First-principles data

We ran detailed balance with unit sticking on rev-vdW-DF2 on adsorbed SiHF3 on Rh(111) (remark: this method missed its lab check on binding energies; some starts fell apart, so it may be short-lived) and found that its log10 of the desorption rate constant in s⁻¹ at 200 °C is 13.3, its log10 of the desorption rate constant in s⁻¹ at 300 °C is 13.5 and its log10 of the desorption rate constant in s⁻¹ at 400 °C is 13.6.